Computed values

According to WC, orthorhombic YAlSi(110) surface (space group Cmcm) (14.8 Å thick film) has a vacuum work function of 3.73 eV.
At the DFT (PBEsol) level, hexagonal Mg2PBr (space group P-6m2) shows an average electron effective mass of 0.23 m_0.
At the DFT (PBE) level, rhombohedral Ge3Si(11-20) surface (space group R3m) (8.0 Å slab, dangling bonds saturated with H) shows a slab thickness between the outermost non-H nuclei of 6.017 angstrom and a shortest distance between non-H atoms of 2.406 angstrom.
According to r²SCAN+D3(BJ), a neutral S-on-Sb antisite (3-fold site) in Sb2STe2 (space group R3m) (35-atom cell, from the pure elements) (remark: doubtful: it includes the strain energy of another functional's geometry) has a formation energy E_f of 1.50 eV.
At the DFT (PBEsol) level, monoclinic Bi2Sb2SeTe5 (space group Cm) (remark: without LO-TO splitting) shows a top zone-centre optical mode of 161 1/cm.
At the DFT (PBEsol) level, diamond cubic silicon(111) surface (15.7 Å slab, dangling bonds saturated with H) shows a slab thickness between the outermost non-H nuclei of 13.28 angstrom and a shortest distance between non-H atoms of 2.346 angstrom.
According to DFT (LDA), a 2D slab of monoclinic MoReS4 (space group Pm) (1-layer-thick film) has a vacuum work function of 4.74 eV.
At the DFT (PBE) level, orthorhombic In2GaP2As(010) surface (space group Imm2) (6.1 Å thick film) shows an E_vac − E_CBM of 4.46 eV.